compound, space group, system, functional, net magnetization [μ_B/atom]
orthorhombic ScFe2GeC, #63, -, PBEsol+SOC, 0.29
FePd2Cu, -, "(100) film, about 8 Å thick ({110} on the underlying tetragonal axes)", DFT (r2SCAN), 1.02
hexagonal FeGa2Al6, #189, "(10-10) facet, d_slab = 12.1 Å", DFT (PBEsol), 0.06
orthorhombic K2TiF5, #71, -, N12, 0.12
corundum-type V2O3, -, -, r²SCAN+D3(BJ), 0.80
trigonal MnFe2Ni, #156, "(11-20) facet, d_slab = 4.9 Å", hybrid DFT (HSE06), 2.83
monoclinic WMoVSe6, #8, -, BEEF-vdW, 0.09
Fe4Al3, -, "(001) slab, slab thickness ca. 10 Å, Miller indices {100} in the underlying cubic lattice, Si substitution at the outermost Al positions", DFT (LDA), 1.14
tetragonal Cr3Al4, #139, -, DFT (r2SCAN), 0.29
rhombohedral Ir2CoPt, #160, "(11-20) facet, d_slab = 6.7 Å", DFT (PBEsol), 0.53
cubic Ba2MoWO6, #225, -, LAK, 0.20
CrIr4, -, "(110) slab, slab thickness ca. 8 Å, Miller indices {210} in the underlying cubic lattice, Co substitution at the outermost Ir positions", DFT (r2SCAN), 0.90
monoclinic NbV3O8, #12, -, DFT (r2SCAN), 0.33
tetragonal Ni4Au3, #139, "(100) facet, d_slab = 5.5 Å", BEEF-vdW, 0.37
rhombohedral Gd2CCl, #166, "(11-20) facet, d_slab = 7.3 Å", DFT (r2SCAN), 3.75
orthorhombic Fe5Co6Al, #71, "(001) facet, d_slab = 11.9 Å", hybrid DFT (HSE06), 2.08